Formula	Symmetry	System	Method	V/N [Å³/atom]
tetragonal TiTaNbC$_{3}$	I4mm, tetragonal	biaxially strained by -1.6% in the (001) plane	DFT-LDA	10.2
orthorhombic HfSnO$_{4}$	Cmmm, orthorhombic	biaxially strained by +0.8% in the (010) plane	PET-OMat-S (machine-learned potential)	12.9